formula & case & functional & remark & quadrupole coupling C_Q of ¹⁷O [MHz] \\
\hline
amorphous InGaZnO4 of low density (4.75 g/cm³) & O atom (bonded to 2 In, 1 Ga and 1 Zn; 3.39 Å from the defect) at an O vacancy (charge 0; the missing O was bonded to 3 In and 1 Ga; nearest metals In at 1.6 Å, In at 2.2 Å, In at 2.5 Å, Ga at 2.6 Å and Zn at 3.4 Å) & HSE06 on r²SCAN geometries & such values missed their lab check; a learned potential made the glass & -3.32 \\
amorphous oxide of Ga and Zn in the atomic ratio 5:1 & O atom (bonded to 3 Ga; 3.37 Å from the defect) at interstitial H (charge +1; as a hydroxyl; nearest metals Ga at 2.5 Å, Ga at 2.5 Å, Zn at 2.5 Å, Zn at 2.5 Å and Ga at 2.6 Å) & HSE06 on r²SCAN geometries & such values missed their lab check; a learned potential made the glass; includes a lasting rearrangement of the glass & 3.30 \\